Calculated properties

## diffusion of the pair of substitutional Cl and a vacancy on Al sites in bulk CsCl-type NiAl
r²SCAN results
remark: not checked against measurements
migration barrier: 2.16 eV

## amorphous SiO2 with 1.4 free OH per nm², etch step (*O)3SiF + HF(g) + NH3(g) → (*O)2SiF2 + *OH + NH3(g) (HF breaking the Si-O back bond, with NH3 as the proton's relay), at the Si that starts bonded to F at 1.58, O at 1.62, O at 1.64 and O at 1.66 Å, whose 1.66 Å bond breaks, 1.45 nm² cell
rev-vdW-DF2//r2SCAN+rVV10 results
remark: r2SCAN+rVV10 missed its lab check on barriers; a barrierless path may exist; a higher saddle may lie on the way; one patch of a glass that a learned potential made; one site of one small amorphous model; other bonds change too; the saddle covers only a later part of the step; the surface is metastable, as it has a lower form
overall barrier (largest rise from any state to a later one, desorption included): 0.60 eV

## non-crystalline In–Ga–Zn oxide with [In]:[Ga]:[Zn] = 1:1:4, O atom (bonded to 2 Ga and 1 Zn; 3.16 Å from the defect) at an O vacancy (charge +2; the missing O was bonded to 1 Ga and 2 Zn; nearest metals Zn at 2.1 Å, Zn at 2.3 Å, Ga at 2.9 Å, Zn at 3.1 Å and Zn at 3.2 Å)
r²SCAN results
remark: not checked against measurements; a learned potential made the glass; without the cell's charged background, about 0.2 eV higher per unit of positive charge; with the core hole its sign may differ
initial-state O 1s binding-energy shift (relative to its element's mean in the defect-free film): 0.64 eV
initial-state O 1s binding-energy shift (relative to the same atom without the defect): 0.30 eV

## reaction Cu(P(CH3)3)(acac)* → Cu(P(CH3)3)* + acac* on Al-terminated θ-CuAl2(001) precovered with 5.5 CH3 per nm², 1.83 nm² cell, acac: acetylacetonate
r2SCAN+rVV10//rev-vdW-DF2 results
remark: the same calculation in rev-vdW-DF2 missed its lab check on clean surfaces' barriers; the surface itself rearranges; the layer rearranges into a higher form than its reference, and a lower one may exist; only an estimate, as no saddle converged; the clean surface's value is doubtful
energy of the transition state less that on the clean surface, both relative to the gas: 0.71 eV

## H2/Ir(100)
detailed balance with unit sticking on r2SCAN+rVV10//rev-vdW-DF2 results
remark: the same calculation in rev-vdW-DF2 missed its lab check on binding energies; some starts fell apart, so it may be short-lived
log10 of the desorption rate constant in s⁻¹ (200 °C): 11.5
log10 of the desorption rate constant in s⁻¹ (300 °C): 11.5
log10 of the desorption rate constant in s⁻¹ (400 °C): 11.4

## a-Ga2O3, O atom (bonded to 3 Ga; 3.05 Å from the defect) at an O vacancy holding one H (charge -1; as H on metal; the missing O was bonded to 3 Ga; nearest metals Ga at 1.7 Å, Ga at 1.7 Å, Ga at 2.0 Å, Ga at 3.3 Å and Ga at 3.3 Å)
r²SCAN results
remark: not checked against measurements; a learned potential made the glass; metals trap two of the electrons; without the cell's charged background, about 0.2 eV higher per unit of positive charge; with the core hole its sign may differ
initial-state O 1s binding-energy shift (relative to its element's mean in the defect-free film): -0.65 eV
initial-state O 1s binding-energy shift (relative to the same atom without the defect): -0.44 eV

## non-crystalline In–Ga–Zn oxide with [In]:[Ga]:[Zn] = 3:2:1, O atom (of a hydroxyl; neighbours Ga at 1.99 Å (which has 5 O), Ga at 2.04 Å (6 O); H at 0.984 Å; 0.98 Å from the defect) at interstitial H (charge -1; as a hydroxyl; nearest metals Zn at 2.4 Å, Ga at 2.4 Å, Ga at 2.5 Å, Ga at 2.7 Å and In at 2.9 Å)
r2SCAN ΔSCF results
remark: a learned potential made the glass; metals trap two of the electrons, and in HSE06 such forms are almost never as stable as charge +1; includes a lasting rearrangement of the glass; without the cell's charged background, about 0.2 eV higher per unit of positive charge
core-level O 1s binding-energy shift (relative to its element's mean in the defect-free film): 0.42 eV

## bare monoclinic ZrO2(001) substrate, ordered monolayer of the carboxylic acid C11H5F17O2 (R-COOH → RCOO* + H*, R = 1H,1H,2H,2H-perfluorodecyl, H* on a surface anion), packing density 1.86 molecules/nm², 1 per supercell
rev-vdW-DF2 results
remark: this kind of calculation missed its lab check; includes a rearrangement of the surface
monolayer thickness (from the uncoated surface's top atom to the molecules', not counting H): 8.6 Å

## cubic Zn4SeS3 (space group P-43m), O_S, ordered phase of the alloy
DD-RSH-CAM results
distance from the O atom to its nearest neighbour, Zn (charge 0): 2.03 Å
displacement of the O atom from the lattice site (charge 0): 0.00 Å

## Ru(cyclo[CH2CHCHCHCHCH]) adsorbed on Ru/Si-terminated CsCl-type RuSi(110) precovered with 14.4 Si per nm², surface cell area 0.97 nm²
RPBE//rev-vdW-DF2 results
remark: the same calculation in rev-vdW-DF2 missed its lab check on clean surfaces
formation energy (against Ru(s), CH4(g) and H2(g)): 6.65 eV
change in adsorption energy from the clean surface (positive if weaker): -1.02 eV

## 3C-SiC, Pd_Si, q = +2
PBEsol (partly with r2SCAN force constants) + T-matrix results
remark: not checked against measurements; the defect's scattering is probably a little low; a charged defect's resonance can depend on the cell's size; from a small supercell, whose images affect the defect strongly
lowest resonant phonon-scattering frequency (sharp or broad, from the scattering phase shifts): 4.1 THz

## a-GaZnO (Ga:Zn = 5:1), Ga atom (bonded to 4 O; 3.97 Å from the defect) at interstitial H (charge -1; as H on metal; nearest metals Ga at 1.6 Å, Ga at 2.7 Å, Ga at 3.2 Å, Ga at 3.2 Å and Zn at 3.4 Å)
LAK on r2SCAN geometries results
remark: such values missed their lab check; a learned potential made the glass; usually not the lowest form at this charge; includes a lasting rearrangement of the glass; the sign means little, as η is near 1
quadrupole coupling C_Q of ⁷¹Ga: 13.8 MHz

## hexagonal HfB2 (space group P6/mmm), tantalum diffusion via vacancies, at a Hf lattice site with a paired Hf vacancy, rich limits bounded by the pure elements or by spontaneously forming vacancies, no competing compounds included
RPBE on r2SCAN geometries results
remark: the same calculation in r2SCAN missed its lab check; may not be converged with the cell's size; diffusion in real samples may be far faster
activation energy of diffusion with equilibrium vacancies (Hf-rich): 11.02 eV
activation energy of diffusion with equilibrium vacancies (B-rich): 8.09 eV

## otherwise H-passivated Ge(001)-2×1 surface, reaction F* + H* → HF(g) (recombinative desorption) at the two atoms of one dimer (Ge-F and Ge-H), 2.56 nm² surface cell
transition-state theory on HSE06-D3(BJ)//r2SCAN+rVV10 results
remark: r2SCAN+rVV10 missed its lab check on barriers
log10 of the rate constant of crossing the barrier in s⁻¹ (300 °C): -2.4
log10 of the rate constant of crossing the barrier in s⁻¹ (400 °C): 0.0
log10 of the rate constant of crossing the barrier in s⁻¹ (500 °C): 1.7

## one carbon atom introduced into the amorphous WN structure, average over simulation cells
r2SCAN on a learned potential's geometries results
remark: a lower path may have been missed; an unconverged hop may be higher; a learned potential made the glass
mean hop length along the easiest endless path: 1.1 Å

## a-GaZnO (Ga:Zn = 2:1), O atom (of a hydroxyl; neighbours Zn at 1.93 Å (which has 4 O), Ga at 1.94 Å (6 O); H at 0.973 Å; 0.97 Å from the defect) at interstitial H (charge -1; as a hydroxyl; nearest metals Zn at 2.3 Å, Ga at 2.4 Å, Zn at 2.9 Å, Ga at 2.9 Å and Ga at 3.1 Å)
r²SCAN results
remark: such values missed their lab check; a learned potential made the glass; metals trap two of the electrons; includes a lasting rearrangement of the glass; the sign means little, as η is near 1
quadrupole coupling C_Q of ¹⁷O: 6.11 MHz
field-gradient asymmetry η: 0.97